Calculated properties

Fm-3m ScB12(110) on P-4m2 InGaAs2(100) [zincblende (110)] | r²SCAN+rVV10 | smallest cross-interface atomic separation 2.03 Å | interface dipole potential step ΔV 0.95 eV